crystal & symmetry & method & index of refraction computed with r²SCAN & r2SCAN birefringence & experimental value \\
\hline
AgAu4I5 & #20 & r2SCAN, on the structure from HSEsol, of the electrons alone, at long wavelengths & 2.332 & 0.402 & - \\
galena (PbS) & Fm-3m & r2SCAN, on the structure from HSE06, of the electrons alone, at long wavelengths & 3.752 & 0.000 & refractive index 4.3 (galena, at 589 nm) \\
Zr4TaN7 & #5 & r2SCAN, on the structure from HSEsol, of the electrons alone, at long wavelengths & 3.355 & 0.430 & - \\
CuGaGeSiAs2P2 & #1 & r2SCAN, on the structure from HSE06, of the electrons alone, at long wavelengths & 3.638 & 0.028 & - \\